Q: What does r²SCAN give for the polar Pca2₁ phase of HfO2 with 6.25 cat.% Si ((001) film, -3% biaxial strain, Hf30Si2O64 SQS cell, homogeneous polarization switching via the tetragonal phase) (remark: not checked against measurements; the tetragonal structure is distorted)?
A: The barrier height for polarization switching is 99.5 meV per formula unit, the energy difference between the reversed and initial states at fixed dopant positions is 13.7 meV per formula unit and the Ps along c (ΔP/2) is 55.7 μC cm⁻².

Q: What does r²SCAN give for interstitial Cl in non-crystalline In-Zn oxide of metal ratio In:Zn = 1:5 (charge -1, as a chloride ion, with Cl bonded to Zn at 2.35 Å, Zn at 2.52 Å, Zn at 2.61 Å) (remark: a learned potential made the glass)?
A: The highest harmonic wavenumber of the defect with the host atoms frozen is 254 cm^-1 and the Bader charge on that Cl atom is -0.69 e.

Q: What does ωB97M-V/SMD//B3LYP-D4 give for the second transition state in the aqueous cleavage of the Sn-O bond of Sn(OH)3-OIn(OH)2(H2O) (a cluster model of an oxide of In, Ga, Zn or Sn, such as IGZO or ITO) by oxalic acid (3 further explicit waters, etchant at 1 mol/L, a path on which the metal first binds the new group; at this point: Sn-O breaks)?
A: The Sn-O WBO (bond to leaving group) is 0.05, the intrinsic atomic orbital (IAO) charge on the Sn center is 2.01 e and the IAO-derived partial atomic charge on the O being displaced is -0.92 e.

Q: What does LC-ωPBE-D3(BJ)/SMD//B3LYP-D4 give for the aqueous cleavage of the Si-H bond of Si(SiH3)(CH3)(OH)-H (a cluster model of silicon with carbon) by F⁻ (3 further explicit waters, etchant at 1 mol/L, associative path) (remark: this method missed its lab check; the change with temperature is unreliable)?
A: The decadic logarithm of the Eyring–Polanyi rate per bond in s⁻¹ at 80 °C with etchant at 1 mol dm⁻³ is -2.8.

Task: estimate the r2SCAN on r2SCAN+rVV10 geometries result for a C atom (bonded to 3 H and Al) of intact adsorbed AlMe2Cl on pristine RuAl(110) (at a coverage of 1.00/nm²) (remark: at best metastable, as a reacted form is lower).
Answer: ground-state QTAIM charge of C -0.73 e, Bader charge on core-ionised C, counting the hole's positive charge -1.37 e and gain in QTAIM electron population of the adsorbate due to the core hole (exaggerates the charge transfer) 0.56

Q: What does GGA-PBEsol give for wurtzite ZnO with Na on 4.17% of the cation sites and In on 4.17% of the cation sites (stress-free, one quasi-random Zn44Na2In2O48 cell) (remark: not checked against measurements)?
A: The ε⊥^S (static, E ⊥ c) is 10.12 and the κ33 (static, fixed strain) is 11.15.

Q: What does LC-ωPBE-D3(BJ)/SMD//B3LYP-D4 give for Si–O scission (cluster: Si(CH3)(OH)2-OSi(OH)3, model for: low-k OSG, etchant: aq. OH⁻) (3 additional explicit H₂O, etchant at 1 mol L⁻¹, associative reaction path) (remark: this method missed its lab check)?
A: The relative Gibbs energy of the pre-reactive complex (25 °C, separated reactants as zero) is -15.1 kJ mol⁻¹, the free energy of TS1 (Si–O formation with H transfer) relative to the isolated reactants at 25 °C is 43.1 kJ mol⁻¹, the G(adduct intermediate) − G(separated reactants) at 25 °C is 25.1 kJ mol⁻¹, the ΔG of TS2 vs. separated reactants (Si–O cleavage, 25 °C) is 41.8 kJ mol⁻¹ and the Gibbs free energy of the product complex relative to the separated reactants at 25 °C is -2.5 kJ mol⁻¹.

Task: estimate the r2SCAN+rVV10//rev-vdW-DF2 result for CO adsorbed on Al/Sc-terminated Al3Sc(111) (supercell area of 1.16 nm²) (remark: not checked against measurements; the surface itself rearranges; at best metastable in rev-vdW-DF2; lies above a mixture of thinner and denser layers in rev-vdW-DF2).
Answer: integral adsorption energy per adsorbate at 11.2 nm⁻² (negative if bound) -0.81 eV

Q: What does PBEsol with spin-orbit coupling give for the NbOI2-type NbOCl2 monolayer (at +2% strain along the metal-oxygen chain axis with the other axis held, relaxed from a polar start) (remark: not checked against measurements)?
A: The calculated band gap is 0.9 eV.

Task: estimate the PBEsol + Boltzmann transport with a constant mean free path result for cubic Laves phase Cu2Mg (cell and coordinates from the r²SCAN meta-GGA) (remark: not checked against measurements).
Answer: transverse Lorentz-force magnetoresistance Δρ/ρ (mean over three axes, B × MFP = 100 T nm) 3.1 %, transverse Lorentz-force magnetoresistance Δρ/ρ (mean over three axes, B × MFP = 1000 T nm) 52 %, orbital contribution to the longitudinal magnetoresistance at Bλ = 100 T nm, averaged over x, y and z 1.3 % and orbital contribution to the longitudinal magnetoresistance at Bλ = 1000 T nm, averaged over x, y and z 23 %

Q: What does r2SCAN+rVV10 on rescaled PBEsol geometries give for the (5 4 -1) facet of W (Im-3m) (miscut from (110), without reconstruction) (remark: not checked against measurements)?
A: The work function is 4.8 eV.

Task: estimate the DLPNO-CCSD(T)/CBS//B3LYP-D4 plus ωB97M-V/SMD solvation result for the conversion of SiF3(GeH3) and H2O to SiF3(OH) and GeH4 in an aqueous medium (non-ionized species at 1 mol·L⁻¹ in pure water, solvent not modeled explicitly) (remark: checked against only a few measurements).
Answer: ΔrG(25 °C) -102.6 kJ mol⁻¹

Q: What does HSE give for a Sb_{B} center in cubic AsB (F-43m) (charge state +1, 1 unpaired electron) (remark: from a small supercell, whose images affect the defect strongly)?
A: The d(Sb–As) for the 3 closest As atoms is 2.47 Å, the k_stretch(Sb–As) for the 3 nearest As atoms is 11.4 eV/Å², the 4th shortest Sb–As interatomic distance is 2.47 Å and the Sb–As stretching force constant for the 4th nearest As atom is 13.1 eV/Å².

Q: What does HSE06 on r2SCAN geometries give for an In atom (neighbours O at 2.10, 2.16, 2.21, 2.22, 2.25 and 2.34 Å; nearest metal Zn at 2.92 Å; 2.89 Å from the defect) at interstitial H (charge 0; as H on metal; nearest metals Zn at 1.7 Å, Ga at 2.5 Å, Ga at 2.8 Å, Ga at 2.9 Å and In at 2.9 Å) in amorphous mixed oxide of indium, gallium and zinc in the atomic proportions 1:2:1 (remark: a learned potential made the glass; this method's Ga and In couplings were 30 to 70% too small in two measured radicals; the isotropic part lacks core polarization; this form is never the stable one in HSE06)?
A: The ¹¹⁵In Fermi contact hyperfine coupling is -28.7 MHz, the principal hyperfine parameter Aii of ¹¹⁵In (smallest in magnitude) is -27.4 MHz, the ¹¹⁵In A-tensor principal value (middle by absolute value) is -28.4 MHz and the principal hyperfine parameter Aii of ¹¹⁵In (largest in magnitude) is -30.2 MHz.

Q: What does rev-vdW-DF2 give for the band of the N-H stretch of weakly hydrogen-bonded NH2 bonded to Hf and Si (one mode per cell) at the reacting site after the step N-H* + Hf(NEtMe)4 → N-Hf(NEtMe)3* + HNEtMe on α-cristobalite SiO2(101) with 4.9 NH2 per nm² (1.6 nm² cell) (remark: one of several forms of this termination; the product may have lower forms)?
A: The ⟨d⟩ of the stretching bonds is 1.040 Å.

Task: estimate the harmonic transition-state theory on rev-vdW-DF2 result for the reaction RhCp(CO)2* → Rh(cyclo[CCHCHCHCH])(CO)2* + H* on Rh(111) precovered with 12.7 H per nm² (supercell area of 1.57 nm²) (remark: this method missed its lab check on clean surfaces' barriers; may be too fast, as any rise to the separated fragments isn't counted).
Answer: lg(k_fwd/s⁻¹) at 200 °C 1.0, lg(k_fwd/s⁻¹) at 300 °C 3.1, lg(k_fwd/s⁻¹) at 400 °C 4.6 and log10(reaction probability per collision from the gas) at 300 °C, site blocking by the layer ignored 0.0